First-principles data

Compound, Theory, Result
"MgBr2(0001) (P-3m1)/GaP(110) (F-43m) interface, coincidence cell 3", r2SCAN+rVV10 with HSE06 band edges, VBM of MgBr2 relative to GaP -2.22 eV; CBM of MgBr2 relative to GaP 1.03 eV
SnTe(100) (Fm-3m)/Cs2HgO2(001) (I4/mmm) interface, r2SCAN+rVV10 with HSE06 band edges, VBM of SnTe relative to Cs2HgO2 0.431 eV; CBM of SnTe relative to Cs2HgO2 -2.72 eV